First-principles data

Within MACE-MPA-0 (machine-learned potential), MgSn4Te5 (I4/m) is found to have a shear modulus (Hill average) of 19.85 GPa, a Young's modulus (Hill average) of 50.15 GPa, an elastic constant C11 of 77.96 GPa, an elastic constant C12 of 17.76 GPa, an elastic constant C13 of 9.92 GPa and an elastic constant C33 of 86.50 GPa.